Calculations on an extra H atom in amorphous Ta4N5 (mean over cells, most stable site half filled in equilibrium with ideal H2 gas) with PBEsol on rescaled r2SCAN geometries (remark: not checked against measurements; a learned potential made the glass) yield a log₁₀(P_gas/1 bar) at T = 25 °C of -8.8, a log₁₀(P_gas/1 bar) at T = 100 °C of -5.7 and a log₁₀(P_gas/1 bar) at T = 400 °C of 0.0.
With PBEsol on rescaled r2SCAN geometries, we obtain for an extra F atom in amorphous W2N (mean over cells, most stable site half filled in equilibrium with ideal F2 gas) (remark: not checked against measurements; the glass itself settled at a site, which makes this unsure; a most stable site has a host atom moved to another place, and a lower one may have been missed; a cell of the glass isn't fully settled; a learned potential made the glass) a log₁₀(P_gas/1 bar) at T = 25 °C of -85.7, a log₁₀(P_gas/1 bar) at T = 100 °C of -66.8 and a log₁₀(P_gas/1 bar) at T = 400 °C of -33.4.